{"compound": "rock salt Al0.67Sc0.33N with P on 2.08% of the anion sites", "system": "zero external stress, random alloy modelled by one Al32Sc16PN47 SQS", "method": "r2SCAN+rVV10", "CN_eff(P)": 5.7, "d_mean(P), bond length [Å]": 2.313}